G0W0@r2SCAN gives β-Si3N4 a calculated electronic energy gap Eg in the G0W0 approximation of 6.74 eV. Experiment gives Si3N4 (amorphous) a band gap of 5.0 eV (approximate value).